CsCl-type PdAl / OFR2 / volume 14.1 Å³/atom